DFT results

According to r²SCAN+rVV10, a surface Si atom (bonded to 3 Ge, and to Si of the adsorbate; level with the adsorbate-free surface's top heavy atom) beside the adsorbed product of the step Si-H* + SiH2(NEt2)2 → Si-SiH2(NEt2)* + HNEt2 on Si₀.₅Ge₀.₅(100)-2×1 with 1 ML of H (one on every dimer atom) (coverage 0.82 per nm²) (remark: one random arrangement of the alloy; the product may have lower forms) has a shortest bond length Si-Ge of 2.39 Å, a longest bond length Si-Ge of 2.45 Å and a bond length Si-Si (to the adsorbate) of 2.36 Å.